Calculated properties

Q: What does SOGGA give for Al4Pd3AgMg2 [P1, no. 1]?
A: The formation energy from the elements is -0.48 eV/atom.

Q: What does optB86b-vdW give for BeMgSi2AsP3 [P1, no. 1] (remark: doubtful: it includes the strain energy of another functional's geometry)?
A: The formation energy from the elements is -0.33 eV/atom.

Task: estimate the HSE06 result for Al3Ga2P5 [Cm, no. 8].
Answer: formation energy from the elements -0.64 eV/atom

Q: What does PET-OMAD-S (machine-learned potential) give for PtCaGe [P2_1/c, no. 14]?
A: The formation energy from the elements is -0.90 eV/atom.

Q: What does LAK give for Ti2TaMoPt4Al8 [Fmm2] (remark: doubtful: it includes the strain energy of another functional's geometry)?
A: The formation energy from the elements is -0.49 eV/atom.

Task: estimate the BLYP result for PbZnCd2SSe3 [Pm].
Answer: formation energy from the elements -0.69 eV/atom

Q: What does PET-OMat-S (machine-learned potential) give for V2Ta3Hf2C7 [R3m, no. 160]?
A: The formation energy from the elements is -0.69 eV/atom.

Task: estimate the r2SCAN+D3(BJ) result for a 2D slab of In3BiTe6 [P2_1/m, no. 11] (1-layer).
Answer: formation energy from the elements -0.26 eV/atom

Task: estimate the r2SCAN result for Sn6CuAu3Pd2 [C2/m, no. 12].
Answer: formation energy from the elements -0.25 eV/atom

Q: What does PET-OMAD-S (machine-learned potential) give for Ta6W5Mo [Immm]?
A: The formation energy from the elements is -0.09 eV/atom.

Task: estimate the PBEsol result for PtNiZn3 [C2/c].
Answer: formation energy from the elements -0.35 eV/atom

Q: What does r2SCAN+D3(BJ) give for Hf4Se7Te [P3m1, no. 156]?
A: The formation energy from the elements is -1.49 eV/atom.

Task: estimate the r2SCAN result for 9R-BaGeO3.
Answer: formation energy from the elements -2.46 eV/atom

Q: What does r2SCAN give for Al5RhRu4 [P4/mmm, no. 123]?
A: The formation energy from the elements is -0.82 eV/atom.

Task: estimate the r2SCAN result for ZrTi3Co4Ge4 [Pm].
Answer: formation energy from the elements -0.60 eV/atom

Task: estimate the PBEsol result for Fe3CoPtNi3 [Fmmm].
Answer: formation energy from the elements -0.07 eV/atom